Computed values

Formula  Symmetry  System  Method  Remark  Result  experiment
zinc-blende GaP  F-43m, #216  Na_Ga center, 25% Na  DFT-HSE06  -  computed largest energy gap near the Fermi level 1.425 eV; computed E_LUMO − E_HOMO 1.425 eV  GaP (F-43m): band gap = 2.2 eV (p-type)
Cu2ZnSiS4  Pmn21, #31  Ga_Zn center, 1 in 4  DFT-HSE06  -  computed largest energy gap near the Fermi level 1.039 eV; computed E_LUMO − E_HOMO 0.598 eV; net μ_spin per cell 1 μB; largest local spin magnetic moment μ_spin 0.259 μB  undoped Cu2ZnSiS4 (orthorhombic wurtz-stannite, Pmn21): optical gap = 3.25 eV (optical band edge)
BPSe4  P222, #16  -  DD-r²SCANH  -  computed largest energy gap near the Fermi level 2.952 eV; computed E_LUMO − E_HOMO 2.952 eV  -
K2ScTlI6  R3, #146  Ba_K center (site 1 of 2), 1 in 8  mTASK  -  computed largest energy gap near the Fermi level 3.071 eV; computed E_LUMO − E_HOMO 0.000 eV  -
As2Se5  Fdd2, #43  -  DD-RSH-CAM  -  computed largest energy gap near the Fermi level 3.224 eV; computed E_LUMO − E_HOMO 3.224 eV  -
In2Ga3AlAs6  Pmm2, #25  -  DD-r²SCANH  -  computed largest energy gap near the Fermi level 1.097 eV; computed E_LUMO − E_HOMO 1.097 eV  -
CaAg2SnS4  I-42m, #121  neutral V_Ag center, 32-atom cell  DFT-HSE06  -  computed largest energy gap near the Fermi level 2.155 eV; computed E_LUMO − E_HOMO 0.000 eV  -
Ba2AgCuTe2F2  P-4m2  -  SCAN+rVV10  -  computed largest energy gap near the Fermi level 1.662 eV; computed E_LUMO − E_HOMO 1.662 eV  -
HfSn2SiO8  Immm  -  HSE06@PBE  -  computed largest energy gap near the Fermi level 3.968 eV; computed E_LUMO − E_HOMO 3.968 eV  -
Hf2SnSSe5  P3m1, #156  neutral V_Se center (site 3 of 5), 36-atom cell  rVV10  -  computed largest energy gap near the Fermi level 0.277 eV; computed E_LUMO − E_HOMO 0.277 eV  -
LaCu4In  F-43m, #216  Ba_La center, 1 in 4  DFT-HSE06  -  computed largest energy gap near the Fermi level 0.288 eV; computed E_LUMO − E_HOMO 0.000 eV  -
palmierite-type Ba3Nb2O8  -  Si_O center (2-fold site), 1 in 32  DFT-PBEsol  doubtful  computed largest energy gap near the Fermi level 1.670 eV  -
ordered YSc0.75In0.25N2  Imm2, #44  -  AM05  -  computed largest energy gap near the Fermi level 0.205 eV; computed E_LUMO − E_HOMO 0.205 eV  -
GeSe2  I-42d, #122  Ti_Ge center, 1 in 16  r²SCANh  -  computed largest energy gap near the Fermi level 1.952 eV; computed E_LUMO − E_HOMO 1.952 eV  undoped GeSe2 (amorphous): optical gap = 2.24 eV (298 K, approximate)
SnGeSe2  Pmn21  Al substituting for Sn, 25% Al  HSEsol  -  computed largest energy gap near the Fermi level 0.554 eV; computed E_LUMO − E_HOMO 0.554 eV; net μ_spin per cell 1 μB; largest local spin magnetic moment μ_spin 0.173 μB  -
Pb2Cd5Te7  P1, #1  -  DFT (LDA)  -  computed largest energy gap near the Fermi level 0.908 eV; computed E_LUMO − E_HOMO 0.908 eV  -